Computed values

| Compound | Symmetry | Case | Method | Remark | Result |
|---|---|---|---|---|---|
| lone Nb adatom at a step of Cu(100) whose edge runs along a close-packed row | - | - | transition-state theory on RPBE with r2SCAN+rVV10's prefactor | the same calculation in r2SCAN+rVV10 missed its lab check on barriers; the adatom is metastable, as it's lower once it enters or rearranges the surface; functionals disagree on its spin; the prefactor is assumed, and may be tenfold off | k$_{ex}$,down per path (T = 25 °C) 3.7e+07 s⁻¹; k$_{ex}$,down per path (T = 100 °C) 3.6e+08 s⁻¹; k$_{ex}$,down per path (T = 250 °C) 4.8e+09 s⁻¹; k$_{ex}$,down per path (T = 400 °C) 2e+10 s⁻¹ |
| AlN | - | Be–Ti complex (Be$_\text{Al}$–Ti$_\text{Al}$), charge +1, spin 1/2, about Cs symmetry, nucleus: Be with 3 N at 1.70 to 1.78 Å, part of the defect, 2.56 Å from the atom with the most spin | r2SCAN on HSE06 geometries | - | ⁹Be Fermi contact parameter 2.32 MHz; ⁹Be anisotropic hyperfine parameter b (A∥ = a + 2b) -0.57 MHz; ⁹Be nuclear quadrupolar coupling constant C$_{Q}$ 1.88 MHz; integrated spin magnetization in the atom's Voronoi volume 0.007 electrons |
| gas-phase dissociation Ti(SiH3)(NMe2)3 → Ti(SiH3)(NMe2)2 + NMe2 | - | - | B2GP-PLYP-D3(BJ)//ωB97X-D3(BJ) | not checked against measurements | BDE at 0 K 3.89 eV |
| Si-rich hydrogenated amorphous silicon nitride (a-SiN:H, 13 at.% H, Si$_{52}$N$_{56}$H$_{16}$ supercell) | - | reaction Si-H + HBr → Si-Br + H2 of one molecule with one Si-H bond, at one 1.5 Å bond picked for a low transition state and for a low product, with the attacked Si bonded to 1 H, 2 N and 1 Si, and the leaving H to 1 Si, in the product | r2SCAN+rVV10 | the glass is a bond-switching model | QTAIM charge of the attacked Si center 2.04 e; Bader charge q of the Br from the incoming molecule -0.71 e |
| Ruddlesden-Popper-type Sr$_{5}$Ti$_{4}$O$_{13}$ with hafnium substituting for 1 of the titanium atoms in 2 formula units | - | stress-free, space group C2, the ideal Ruddlesden-Popper cell's axes a ≤ b, single domain at 0 K and fixed strain | r2SCAN+rVV10 with PBEsol's Born charges and ε∞ | this method missed its lab check; a very soft mode makes the permittivity uncertain along one axis; functionals disagree on whether it's polar | average static dielectric constant 342; static dielectric constant ε$_{0}$ in the a direction 476; static dielectric constant along b 496; static dielectric constant along c 53.8 |
| Ta(CH$_{3}$)$_{3}$Cl$_{2}$* + H* → Ta(CH$_{3}$)$_{2}$Cl$_{2}$* + CH$_{4}$* on Al$_{3}$Ta(110) (Al termination, precovered with 17.2 H per nm²) | - | periodic surface cell of 1.4 square nanometres | harmonic transition-state theory on rev-vdW-DF2 | this method missed its lab check on clean surfaces' barriers; the surface itself rearranges; the layer rearranges into a higher form than its reference, and a lower one may exist; the barrier may be too high, as the path starts above the reactants' lowest state; the search may have missed a lower arrangement of the layer; may include a further rebuilding of the surface; may be too fast, as any rise to the separated fragments isn't counted | log10(k$_{f}$/s⁻¹) at 200 °C, per site at unit coverages -15.0; log10(k$_{f}$/s⁻¹) at 300 °C, per site at unit coverages -10.1; log10(k$_{f}$/s⁻¹) at 400 °C, per site at unit coverages -6.6 |
| NbC | Fm-3m | Be migration by the vacancy mechanism, on Nb's site, paired with a vacancy of Nb | PBEsol on r2SCAN geometries | not checked against measurements; the ideal crystal is unstable in this method; activation energies built on it missed their lab check | 3D migration barrier 3.07 eV; highest saddle-point energy for solute jumps, relative to the most stable solute–vacancy pair 1.86 eV |
| HfO$_{2}$:Gd (Pca2₁, 12.5% cation-site substitution, 3.12% of O sites vacant for charge balance) | - | Hf$_{28}$Gd$_{4}$O$_{62}$ SQS (one configuration), (001) film strained biaxially by +2%, collective polarization reversal with role reversal of polar and spacer layers | r2SCAN+rVV10 | - | average anion displacement during polarization switching, measured against the cations 0.415 Å; path-averaged Z* per anion -1.88 e |
| GaN | - | Pd substituting for Ga, charge -1, spin 1, about Cs symmetry, nucleus: Ga with 4 N at 1.91 to 1.95 Å, 3.19 Å from the atom with the most spin | r2SCAN on HSE06 geometries | - | ⁶⁹Ga quadrupolar coupling constant C$_{Q}$ -8.03 MHz; integrated spin magnetization in the atom's Voronoi volume 0.004 electrons |
| slab of GaN with Si$_{3}$N$_{4}$-covered polar faces | - | N atom (bonded to 2 Si at 1.63 to 1.65 Å with an angle of 118°; 2.8 Å from the defect's centre; 3.5 Å into the amorphous Si3N4 from the interface at the Ga face (0001) of GaN) at an N vacancy (charge 0; spin moment 1 μB; 5.1 Å into the amorphous Si3N4 from the interface at the Ga face (0001) of GaN) in a stack | PBEsol ΔSCF on HSE06 geometries | atoms' shifts narrowly missed their lab check; one small model of the interface; the mean of any spin-split line; includes a wider rearrangement of the stack; atoms move off their sites; a lower structure may be missing | N 1s BE shift vs. the same atom without the defect -1.92 eV |
| amorphous In-Ga-O with In:Ga = 1:5 | - | O atom (bonded to 3 Ga at 1.95 to 2.00 Å), quenched sample no. 4, free of defects | DFT (r2SCAN) | such values missed their lab check; a learned potential made the glass | ¹⁷O QCC (C_Q) 3.96 MHz; quadrupolar asymmetry 0.43 |
| amorphous HfO$_{2}$ film on amorphous In$_{3}$GaZn$_{2}$O$_{8}$ | - | Hf atom (bonded to 7 O at 2.03 to 2.22 Å; 2.1 Å from the defect's centre; 6.1 Å into the amorphous HfO2 from the other interface) at an O vacancy (charge +2; 4.4 Å into the amorphous HfO2 from the interface) in a stack | hybrid DFT (HSE06) | one small model of the interface; includes a wider rearrangement of the stack; atoms move off their sites; the defect has rebonded away from its first site | ground-state intrinsic atomic orbital charge q$_{IAO}$ of Hf 1.54 e |
| gaseous Hf(OMe)4(OMe2) | - | name: (dimethyl ether)tetramethoxohafnium | binary-encounter-Bethe (BEB) theory on Hartree-Fock orbitals with an ωB97M-V threshold | not checked against measurements | maximum of the total ionization cross section σ$_{ion}$(E) for electron collisions 28.9 Å²; peak position of the electron-impact ionization cross section 84 eV |
| amorphous indium gallium zinc oxide with an atomic ratio of In:Ga:Zn = 3:1:1 | - | O atom (neighbours Zn at 1.87 Å (which has 4 O), Ga at 1.92 Å (6 O), In at 2.03 Å (6 O)), defect-free, melt-quenched sample 8, broadened by 1 eV, energy scale aligned to the experimental peak of ZnO | r2SCAN with half a core hole | such values missed their lab check; a learned potential made the glass | O K-edge absorption onset at a cross section of 0.25 Mb 531.81 eV; intensity-weighted mean energy of the O K-edge absorption (528–548 eV) 539.04 eV; O K-edge XAS peak position (1st of 4 peaks) 534.1 eV; O K-edge XAS peak position (peak 2 of 4) 539.1 eV; energy of the 3rd of 4 peaks in the O K-edge XAS spectrum 541.0 eV; O K-edge XANES peak energy (peak 4 of 4) 545.4 eV |
| Y$_{2}$O$_{3}$ (amorphous) | - | reaction Y-O + NH3 → Y-NH2 + H-O of one molecule with one Y-O bond, one scissile bond of 2.19 Å selected for a low-lying transition state, with 6 O around the target Y and 3 Y around the leaving O, whose other bonds are at 113° and 124° to it | transition-state theory on r2SCAN+rVV10 | not checked against measurements; a learned potential made the glass; other bonds change too; the attacked bond doesn't fully break; no tunnelling or back reaction | log₁₀(k$_{0}$/s⁻¹) at 25 °C, with the zero-point term absorbed into the prefactor k$_{0}$ 15.1; log₁₀(k$_{0}$/s⁻¹) at 400 °C, with the zero-point term absorbed into the prefactor k$_{0}$ 14.0; log₁₀(k$_{0}$/s⁻¹) at 900 °C, with the zero-point term absorbed into the prefactor k$_{0}$ 13.7 |
| amorphous indium gallium zinc oxide with an atomic ratio of In:Ga:Zn = 2:1:3 | - | O atom (bonded to 3 In at 2.10 to 2.23 Å), quenched sample no. 3, free of defects | HSE06 on r2SCAN geometries | such values missed their lab check; a learned potential made the glass | ¹⁷O QCC (C_Q) 2.50 MHz |